First-principles data

When a C atom (bonded to H, O and 2 C) of intact adsorbed iPrOH on bare, distorted (100) surface of cubic TaN (surface concentration Γ = 0.65 nm⁻²) is calculated with PBEsol ΔSCF on r2SCAN+rVV10 geometries (remark: not checked against measurements; the thin slab distorts; the surface is metastable, as it has a lower form; the slab is probably too thin, so it may be 0.4 eV off; the hole is probably overscreened in this small cell), the core-level C 1s binding-energy shift (relative to C bonded to H, O and 2 C in gaseous iPrOH, after adding the adsorbate-free surface's work function) is -1.19 eV. When gaseous RuH2(CO)4 (name: tetracarbonyldihydridoruthenium) is calculated with ωB97X-D3(BJ), the central atom–ligand distance d(Ru–H) is 1.628 Å, the shortest central atom–ligand distance d(Ru–C) is 1.938 Å, the longest center-to-ligand Ru–C distance is 1.972 Å, the minimum bond angle θ(C–Ru–C) is 97 degrees, the max. bond angle C-Ru-C is 159 degrees and the smallest C–Ru–H valence angle is 82 degrees. We ran r2SCAN ΔSCF on a defect pair of an oxygen self-interstitial and a hafnium-on-silicon substitution (Oᵢ–Hf(Si)) in alpha-quartz SiO₂ in P3₂21, no. 154 (charge -2, atom: Hf with 5 O at 1.96 to 2.07 Å, part of the defect) (remark: such values missed their lab check, which had only other elements; the frozen core may make Hf's shifts 10 to 20% too large) and found that its Hf 4f core-level binding energy shift relative to substitutional Hf on the Si site in charge state 0 is -2.36 eV, its initial-state component of the Hf 4f XPS chemical shift, referenced to hafnium substituting for silicon in the 0 charge state is -2.22 eV and its final-state screening term in ΔEB(Hf 4f) relative to Hf_Si(q = 0) is -0.14 eV. We ran ωB97X-D3(BJ) on gaseous Ru(CO)4(N2)⁺ (doublet, cation of: tetracarbonyl(dinitrogen)ruthenium) and found that its zero-point vibrational energy is 1.111 eV. When an O atom (bonded to 2 In and 2 Zn; 2.77 Å from the defect) at an O vacancy (charge 0; the missing O was bonded to 2 In and 1 Zn; nearest metals Zn at 1.7 Å, In at 1.9 Å, In at 2.1 Å, In at 3.3 Å and Zn at 3.5 Å) in amorphous In-Ga-Zn-O (In:Ga:Zn = 2:1:3) is calculated with HSE06 on r2SCAN geometries (remark: such values missed their lab check; a learned potential made the glass; it may ionize in a larger cell), the oxygen-17 quadrupolar coupling C_Q is -2.24 MHz. We ran PBE0-D3(BJ)//ωB97X-D3(BJ) on the gas-phase dissociative electron attachment e⁻ + Sb(OMe)2 → Sb(OMe)⁻ + OCH3 (remark: not checked against measurements) and found that its minimum energy thermochemically required for the reaction at 0 K is 1.56 eV. When the gas-phase reaction ZrEt(OMe)3 → Zr(OMe)3 + Et is calculated with a collision-limit estimate on ωB97M(2)//PBE0-D3(BJ) (remark: not checked against measurements), the upper-bound log10 k(p→∞) at 200 °C, with k in s⁻¹ is -10.3, the upper-bound log10 k(p→∞) at 300 °C, with k in s⁻¹ is -5.0 and the upper-bound log10 k(p→∞) at 400 °C, with k in s⁻¹ is -1.3. We ran HSE06-D3(BJ)//r2SCAN+rVV10 on the etch step (*Ge)2GeF2 + HF(g) → (*Ge)GeF3 + *GeH (HF breaking the Ge-Ge back bond; once the site has reacted with 1 HF) on Si₀.₅Ge₀.₅(100)-(2×1), with one H on each dimer atom (in-plane supercell area: 1.22 nm2) (remark: not checked against measurements; one random arrangement of the alloy) and found that its adsorption energy of the reactant in the initial state, negative when bound is -0.40 eV and its reaction energy relative to the separated reactants is 0.05 eV. We ran r2SCAN on layered hexagonal (held flat) Ga0.75Sc0.25N with La on 16.7% of the cation sites (stress-free, one quasi-random Ga28Sc12La8N48 cell) (remark: the same calculation in HSE06 missed its lab check) and found that its calculated band gap (counting any defect levels) is 1.52 eV. We ran r2SCAN on As-doped 4H-SiC (P6₃mc, 1.56% of Si sites substituted, 7.6×10²⁰ cm⁻³) (neutral dopant in a periodic supercell, quasi-cubic site with 4 C neighbors, undoped r2SCAN lattice parameters, 3m site symmetry, without SOC) (remark: the same calculation in HSE06 missed its lab check; another form is close in energy, and other methods may prefer it) and found that its calculated doping-induced band gap change between the host-like band edges is -0.031 eV. When an O₂_i molecule in a-In-Ga-Zn-O at an In:Ga:Zn atomic ratio of 1:2:1 (site bordering a void, geometry at charge 0: spin-triplet O₂, one O without metal bonds, the other with d(O–Zn) = 2.32 Å) is calculated with HISS (remark: a learned potential made the glass; not checked against measurements, and a related check on crystals missed; one site in one model), the effective U of the defect is 0.66 eV. We ran transition-state theory on r2SCAN+rVV10 on the reaction [C4H3S]* + MoO2Cl2 → Cl* + [C4H3S]MoO2Cl* at a full inhibitor layer of thiophene (bound by thiophene → C4H3S* + ½ H2; 3.9 per nm²) on pristine (100) surface of TiN (1.78 nm² supercell, gas pressure 10 Pa) (remark: not checked against measurements; its electronic state is in doubt; other bonds change too; the product can fall back, so it assumes a further step that takes 1 s; with estimated vibrations) and found that its log10 of the site-normalized net reaction rate in s⁻¹ at 250 °C, with competing channels neglected is 4.2, its log10 of the site-normalized net reaction rate in s⁻¹ at 400 °C, with competing channels neglected is 2.8 and its log10 of the site-normalized net reaction rate in s⁻¹ at 550 °C, with competing channels neglected is -0.2. When a single H adatom on one-layer MoS₂ is calculated with r2SCAN+rVV10 (remark: this method missed its lab check on barriers; a lower route may have been missed), the lowest-barrier direction's hop activation energy is 0.400 eV. We ran HSE06 on (Lu, Ta) co-doped monoclinic ZrO₂ (P21/c) with 12.5% Lu and 12.5% Ta on the cation sites (zero stress, one Zr₂₄Lu₄Ta₄O₆₄ special quasirandom structure (SQS)) (remark: not checked against measurements) and found that its pseudocubic lattice parameter, shortest axis is 5.150 Å, its intermediate pseudocubic lattice parameter is 5.200 Å and its largest pseudocubic lattice parameter is 5.325 Å. When single Sn atom on freestanding 1T-HfS₂ monolayer with one S vacancy in the top S layer is calculated with r2SCAN+rVV10 (remark: not checked against measurements; assumes that the spin changes freely), the Eb(top→bottom) through the sheet, referenced to the landing site is 3.95 eV and the out-of-plane diffusion barrier across the sheet from the bottom side, from the landing site is 2.59 eV. When an isolated neutral Cs–Re atom pair (lowest electronic state found, unrestricted calculation) is calculated with scalar-relativistic MP2 (remark: unlike r2SCAN's), the excess of α over β electrons at an interatomic distance of 0.7 Å is 0.00, the excess of α over β electrons at an interatomic distance of 1.2 Å is 0.00 and the excess of α over β electrons at an interatomic distance of 1.8 Å is 2.